Simulation summary

thermal ALD of RhSi on Si-terminated MnP-type RhSi(011) (axes b < a < c) from [RhCl(PF3)2]2, then Si2H6, doses: 10 Pa for 2 s then 100 Pa for 10 s, with 5 s purges by a mean-field microkinetic model on r2SCAN+rVV10//rev-vdW-DF2 (worse than guessing on published processes) (remark: this model missed its lab check; growth from the precursor alone may be false; some by-products' volatility is assumed; saturation is unsure, as dense layers rebuild the surface; a dose's limit may be the assumed depth at some temperatures) => low-temperature edge of the ALD window for temperatures scanned from 50 to 400 °C 375 °C, T_max of the ALD window (temperature scan from 50 to 400 °C) 400 °C
thermal ALD of Ir on Ir(111) from Ir(CH2CHCH2)3, then NH3, then H2, doses: 10 Pa for 2 s then 100 Pa for 10 s then 100 Pa for 10 s, with 5 s purges by a mean-field microkinetic model on optB88-vdW//rev-vdW-DF2 (worse than guessing on published processes) (remark: this model missed its lab check; the precursor already loosens a ligand as it lands; the model has no sink for the precursor's carbon, so any that stays limits growth) => low-temperature edge of the ALD window for temperatures scanned from 50 to 400 °C 350 °C
plasma-free ALD of Mo metal on Mo(110) by successive pulses of MoOCl₃, HI and H₂, doses: 10 Pa for 2 s then 100 Pa for 10 s then 100 Pa for 10 s, with 5 s purges by a mean-field microkinetic model on RPBE//rev-vdW-DF2 (worse than guessing on published processes) (remark: this model missed its lab check; saturation is unsure, as dense layers rebuild the surface) => low-temperature edge of the ALD window for temperatures scanned from 50 to 400 °C 125 °C, T_max of the ALD window (temperature scan from 50 to 400 °C) 325 °C
Rh growth on Rh(211) by thermal ALD, half-cycle A: Rh(CH₂CHCH₂)₃, half-cycle B: NH₃, doses: 10 Pa for 2 s then 100 Pa for 10 s, with 5 s purges by a mean-field microkinetic model on RPBE//rev-vdW-DF2 (worse than guessing on published processes) (remark: this model missed its lab check; every site acts as a step edge in the model; the precursor already loosens a ligand as it lands; the model has no sink for the precursor's carbon, so any that stays limits growth) => low-temperature edge of the ALD window for temperatures scanned from 50 to 400 °C 325 °C
thermally activated ALD of ruthenium on Ru(0001) using Ru(η6-C6H5Et)(η4-1,3-C6H8)/N₂H₄ cycles, doses: 10 Pa for 2 s then 100 Pa for 10 s, with 5 s purges, PhEt: ethylbenzene, chd: 1,3-cyclohexadiene by a mean-field microkinetic model on optB88-vdW//rev-vdW-DF2 (worse than guessing on published processes) (remark: this model missed its lab check; the model has no sink for the precursor's carbon, so any that stays limits growth; near this end, the cycles swing, perhaps falsely, and their mean is taken) => low-temperature edge of the ALD window for temperatures scanned from 50 to 400 °C 375 °C
three-step thermal RhAl ALD on the Al/Rh-terminated (110) face of RhAl with [RhCl(PF₃)₂]2, AlCl₃ and H₂ pulsed in that order, doses: 10 Pa for 2 s then 100 Pa for 10 s then 100 Pa for 10 s, with 5 s purges by a mean-field microkinetic model on r2SCAN+rVV10//rev-vdW-DF2 (worse than guessing on published processes) (remark: this model missed its lab check; growth from the precursor alone may be false) => low-temperature edge of the ALD window for temperatures scanned from 50 to 400 °C 275 °C, T_max of the ALD window (temperature scan from 50 to 400 °C) 275 °C
thermal ALD of NiSi2 on Si-terminated NiSi2(111) from Ni(CH2CHCH2)Cp, then SiH3Cl, doses: 10 Pa for 2 s then 100 Pa for 10 s, with 5 s purges by a mean-field microkinetic model on rev-vdW-DF2 (worse than guessing on published processes) (remark: this model missed its lab check; growth from the precursor alone may be false; the model has no sink for the precursor's carbon, so any that stays limits growth; some by-products' volatility is assumed; saturation is unsure, as dense layers rebuild the surface; rests on which adsorbates are assumed to crowd each other; the precursor may go on decomposing, so the real window may end far lower; the film may be impure; a dose's limit may be the assumed depth at some temperatures) => low-temperature edge of the ALD window for temperatures scanned from 50 to 400 °C 325 °C
TiSi₂ growth by thermal ALD from successive pulses of TiBr₄, SiH₄ and H₂ on a C54-TiSi₂(111) substrate with Si termination, doses: 10 Pa for 2 s then 100 Pa for 10 s then 100 Pa for 10 s, with 5 s purges by a mean-field microkinetic model on r2SCAN+rVV10//rev-vdW-DF2 (worse than guessing on published processes) (remark: this model missed its lab check; some by-products' volatility is assumed; saturation is unsure, as dense layers rebuild the surface; the window has gaps) => low-temperature edge of the ALD window for temperatures scanned from 50 to 400 °C 125 °C, T_max of the ALD window (temperature scan from 50 to 400 °C) 400 °C
NbSi₂ film grown by thermal ALD from sequential NbF₅ and SiH₂I₂ exposures, in that order, on Si-terminated NbSi₂(101̄2), doses: 10 Pa for 2 s then 100 Pa for 10 s, with 5 s purges by a mean-field microkinetic model on r2SCAN+rVV10//rev-vdW-DF2 (worse than guessing on published processes) (remark: this model missed its lab check; depends on steps whose barriers are unknown; some by-products' volatility is assumed; saturation is unsure, as dense layers rebuild the surface; a dose's limit may be the assumed depth at some temperatures) => low-temperature edge of the ALD window for temperatures scanned from 50 to 400 °C 200 °C, T_max of the ALD window (temperature scan from 50 to 400 °C) 400 °C
CoSi₂ film grown by thermal ALD from sequential CoCl₂ and SiH₃N(CH₃)₂ exposures, in that order, on Si-terminated CoSi₂(111), doses: 10 Pa for 2 s then 100 Pa for 10 s, with 5 s purges by a mean-field microkinetic model on r2SCAN+rVV10//rev-vdW-DF2 (worse than guessing on published processes) (remark: this model missed its lab check; growth from the precursor alone may be false; some by-products' volatility is assumed; saturation is unsure, as dense layers rebuild the surface; a dose's limit may be the assumed depth at some temperatures; near this end, the cycles swing, perhaps falsely, and their mean is taken) => low-temperature edge of the ALD window for temperatures scanned from 50 to 400 °C 250 °C, T_max of the ALD window (temperature scan from 50 to 400 °C) 250 °C
thermal-mode ALD of WSi₂, step 1 WCl₆, step 2 SiH₃N(CH₃)₂, on the Si-terminated tetragonal WSi₂(112) growth surface, doses: 10 Pa for 2 s then 100 Pa for 10 s, with 5 s purges by a mean-field microkinetic model on r2SCAN+rVV10//rev-vdW-DF2 (worse than guessing on published processes) (remark: this model missed its lab check; some by-products' volatility is assumed; saturation is unsure, as dense layers rebuild the surface; a dose's limit may be the assumed depth at some temperatures) => low-temperature edge of the ALD window for temperatures scanned from 50 to 400 °C 375 °C, T_max of the ALD window (temperature scan from 50 to 400 °C) 400 °C